1. reaction Ru(C2H5)Cp(CO)2* → RuCp(CO)2* + C2H5* on Ru(0001) precovered with 10.1 O per nm², A = 1.59 nm²: r2SCAN+rVV10//rev-vdW-DF2 (remark: the same calculation in rev-vdW-DF2 missed its lab check on clean surfaces' barriers) activation barrier relative to the adsorbed reactant 1.20 eV
2. dissociation of CO from adsorbed Rh(acac)(CO)$_{2}$, leaving Rh(acac)(CO)* and CO*, on Rh(111) with 15.9 Zn per nm² precovered, 1.57 nm² cell, acac: acetylacetonate: rev-vdW-DF2 (remark: this method missed its lab check on clean surfaces' barriers) activation barrier relative to the adsorbed reactant 0.75 eV, E$_{a}$,app (from the gas-phase reactant) -0.11 eV
3. reaction Ir(hfac)(CO)2* → Ir(CO)2* + hfac* on Ir(211) precovered with 2.2 B per nm², 1.82 nm² cell, hfac: hexafluoroacetylacetonate: optB88-vdW//rev-vdW-DF2 (remark: the same calculation in rev-vdW-DF2 missed its lab check on clean surfaces' barriers; DFT didn't follow the whole path) activation barrier relative to the adsorbed reactant 0.92 eV, E$_{a}$,app (from the gas-phase reactant) -2.49 eV